Computed values

[r²SCAN+SOC] BaZn [Pm-3m, No. 221]: volume = 34 Å³/atom
[optB88-vdW] L11 NiCu: volume = 11 Å³/atom